Computed values

PBEsol (partly with r2SCAN force constants) + T-matrix and Boltzmann transport predicts that Ge on C's site in 3C-SiC (space group F-43m) (neutral, 1e20 defects/cm³) (remark: the same calculation in r2SCAN missed its lab check; may not be converged in the phonon mesh) has a lattice thermal conductivity at 300 K (free paths limited by boundaries to 20 nm) of 28.5 W/(m K), a lattice thermal conductivity at 300 K (free paths limited by boundaries to 100 nm) of 60.6 W/(m K) and a lattice thermal conductivity at 300 K (free paths limited by boundaries to 1000 nm) of 99.1 W/(m K).